Compound & Space group & Case & Method & Remark & Result \\
\hline
tetragonal LaIrGeN & P4/nmm & (100)-oriented surface, 6.0 Å slab & PBEsol & - & density of states within about 0.2 eV of the Fermi level 0.592 states/eV per atom \\
tetragonal MgSc₃Ir₂ & P4/mmm & - & HSE06 & - & density of states within about 0.2 eV of the Fermi level 0.293 states/eV per atom \\
Sc5Co4Cu & P4/mmm & - & PBEsol & - & density of states within about 0.2 eV of the Fermi level 0.522 states/eV per atom \\
ScHfIrPd & F-43m & (110) surface, 11.5 Å film & r²SCAN & - & density of states within about 0.2 eV of the Fermi level 0.555 states/eV per atom \\
rhombohedral Ti₂AlC & R3m & (11-20)-oriented surface, 6.1 Å slab & PBEsol & - & density of states within about 0.2 eV of the Fermi level 0.831 states/eV per atom \\
tetragonal Zr₄TiZn & P4/mmm & (110)-oriented surface, 4.4 Å slab & r²SCAN & - & density of states within about 0.2 eV of the Fermi level 1.179 states/eV per atom \\
hexagonal Sc₂PBi & P6₃/mmc & - & HSE06 & - & density of states within about 0.2 eV of the Fermi level 0.336 states/eV per atom \\
Sc₃Se & - & (001) film, ~8 Å thick, outermost Sc replaced by Al & HSE06 & - & density of states within about 0.2 eV of the Fermi level 0.498 states/eV per atom \\
tetragonal Zr₂NbAg & P4/mmm & (110)-oriented surface, 7.2 Å slab & PBEsol & - & density of states within about 0.2 eV of the Fermi level 1.415 states/eV per atom \\
tetragonal DyAu₂Al₂ & P4/nmm & - & LDA & - & density of states within about 0.2 eV of the Fermi level 3.714 states/eV per atom; spin polarisation near the Fermi level -88.40 %; largest spin moment on one atom 4.640 μB \\
rhombohedral Ti₂Ru₄PtAl₃ & R3m & (11-20)-oriented surface, 4.3 Å slab & HSE12 & - & density of states within about 0.2 eV of the Fermi level 0.331 states/eV per atom \\
cubic MoPd₁₂ & Im-3 & (001)-oriented surface, 11.0 Å slab & r2SCAN+SOC & - & density of states within about 0.2 eV of the Fermi level 0.966 states/eV per atom \\
orthorhombic CaMgAuIn & Cmc2₁ & - & r²SCAN & - & density of states within about 0.2 eV of the Fermi level 0.400 states/eV per atom \\
tetragonal Hf₃Si & I4/mmm & (100)-oriented surface, 4.1 Å slab & r²SCAN & - & density of states within about 0.2 eV of the Fermi level 1.177 states/eV per atom \\
ScPdSi & - & (11-20) film, about 11 Å thick (on the ordered crystal's own axes) & vdW-DF3-opt1 & - & density of states within about 0.2 eV of the Fermi level 0.535 states/eV per atom \\
triclinic Au₃GeSb & P-1 & - & r²SCAN & doubtful & density of states within about 0.2 eV of the Fermi level 0.322 states/eV per atom \\